First-principles data

Zn2GeSiP4 (I-4)
functional: DFT (r2SCAN)
energy separation between the two highest valence bands: 0.00 eV

C$_{9}$H$_{13}$N$_{4}$NdO$_{9}$ (P$\bar{1}$, no. 2)
functional: r2SCAN+rVV10
energy separation between the two highest valence bands: 0.50 eV

RhSnS (P2$_{1}$/c, no. 14)
functional: DFT (r2SCAN)
energy separation between the two highest valence bands: 0.00 eV

K$_{2}$TiBr$_{4}$F$_{2}$ (C2/m, no. 12)
functional: r2SCAN+rVV10
energy separation between the two highest valence bands: 0.27 eV

Y2SiS5 (P21/c)
functional: DFT (r2SCAN)
energy separation between the two highest valence bands: 0.00 eV

C$_{9}$H$_{13}$N$_{3}$O (P$\bar{1}$, no. 2)
functional: r2SCAN+rVV10
energy separation between the two highest valence bands: 0.05 eV

C$_{5}$H$_{8}$O$_{3}$S$_{2}$ (P2$_{1}$/c, no. 14)
functional: r2SCAN+rVV10
energy separation between the two highest valence bands: 0.00 eV

Sr2ZnPN (P21/m)
functional: DFT (r2SCAN)
energy separation between the two highest valence bands: 0.55 eV

CdGaSbS (R3m, no. 160)
functional: r2SCAN+rVV10
energy separation between the two highest valence bands: 0.00 eV

ordered Rb$_{0.5}$K$_{0.5}$CuF$_{4}$ (I$\bar{4}$, no. 82)
functional: DFT (r2SCAN)
energy separation between the two highest valence bands: 0.00 eV

Cu$_{3}$P$_{11}$ (Cm, no. 8)
functional: DFT (r2SCAN)
energy separation between the two highest valence bands: 0.23 eV

HgGa$_{2}$TeS$_{3}$ (P1, no. 1)
functional: r2SCAN+rVV10
energy separation between the two highest valence bands: 0.17 eV

KScSiS4 (P21)
functional: DFT (r2SCAN)
energy separation between the two highest valence bands: 0.00 eV

SrCd$_{3}$Cl$_{8}$ (R$\bar{3}$m, no. 166)
functional: r2SCAN+rVV10
energy separation between the two highest valence bands: 0.00 eV

Sr2AlSbSe5 (Cmc21)
functional: r2SCAN+rVV10
energy separation between the two highest valence bands: 0.17 eV

Y$_{3}$BiO$_{7}$ (P$\bar{1}$, no. 2)
functional: DFT (r2SCAN)
energy separation between the two highest valence bands: 0.00 eV